Calculated properties

According to PBEsol, tetragonal As2BaFe2(1 0 1) surface (slab thickness = 7.5 Å) has an average nearest-neighbor distance ⟨dNN⟩ of 2.507 Å, a distance between the top and bottom atomic planes of the slab of 5.678 Å and a shortest interatomic distance d_min of 2.300 Å.
According to r2SCAN, Ni5Pd(11-20) surface [P-3m1, No. 164] (slab thickness = 7.6 Å) has an average nearest-neighbor distance ⟨dNN⟩ of 2.385 Å, a distance between the top and bottom atomic planes of the slab of 6.933 Å and a shortest interatomic distance d_min of 2.322 Å.
At the HSE06 level, Al2Ga2InN5(1 1 0) surface [I4mm, No. 107] (slab thickness = 4.3 Å) shows an average nearest-neighbor distance ⟨dNN⟩ of 1.998 Å, a distance between the top and bottom atomic planes of the slab of 2.405 Å and a shortest interatomic distance d_min of 1.948 Å.
At the r2SCAN level, FeGaGe(0 1 0) surface [Fddd, No. 70] (slab thickness = 6.4 Å) shows an average nearest-neighbor distance ⟨dNN⟩ of 2.450 Å, a distance between the top and bottom atomic planes of the slab of 5.378 Å and a shortest interatomic distance d_min of 2.422 Å.
At the r2SCAN level, AlCu4Pt3(11-20) surface [R3m, No. 160] (slab thickness = 6.8 Å) shows an average nearest-neighbor distance ⟨dNN⟩ of 2.479 Å, a distance between the top and bottom atomic planes of the slab of 5.952 Å and a shortest interatomic distance d_min of 2.371 Å.
According to r2SCAN, LaRuSn(0 0 1) surface [C2/m, No. 12] (slab thickness = 14.9 Å) has an average nearest-neighbor distance ⟨dNN⟩ of 2.539 Å, a distance between the top and bottom atomic planes of the slab of 13.33 Å and a shortest interatomic distance d_min of 2.387 Å.
At the r2SCAN level, the (11-20) surface of ScMoC2 [P63/mmc] (7.8 Å film) shows an average nearest-neighbor distance ⟨dNN⟩ of 2.015 Å, a distance between the top and bottom atomic planes of the slab of 6.288 Å and a shortest interatomic distance d_min of 1.524 Å.
According to r2SCAN+D3(BJ), a 2D form of ordered W0.5Mo0.5S2 [Cmm2, No. 35] (4-layer-thick film) has an average nearest-neighbor distance ⟨dNN⟩ of 2.400 Å, a z_max − z_min of the atomic positions of 21.96 Å and a mean layer spacing of 6.281 Å.